According to RPBE, S at the Σ13 (431)[-111] STGB in fcc Cu (one impurity atom per 0.98 nm²) (remark: only its sign in r2SCAN was checked against measurements) has a Rice-Wang change in the work of separation per solute atom (negative if embrittling) (solute at its most stable site on either fracture surface) of -1.36 eV.
According to r2SCAN+rVV10//rev-vdW-DF2, CO adlayer on Si-terminated NbSi2(10-12) (slab cell with a surface area of 1.53 nm²) (remark: not checked against measurements) has a mean adsorption energy per adsorbate (negative if bound) (0.7 per nm²) of -1.46 eV, a mean adsorption energy per adsorbate (negative if bound) (2.0 per nm²) of -1.40 eV, a mean adsorption energy per adsorbate (negative if bound) (3.9 per nm²) of -1.37 eV, a mean adsorption energy per adsorbate (negative if bound) (5.9 per nm²) of -1.33 eV, a mean adsorption energy per adsorbate (negative if bound) (6.5 per nm²) of -1.23 eV and a mean adsorption energy per adsorbate (negative if bound) (7.8 per nm²) of -1.12 eV.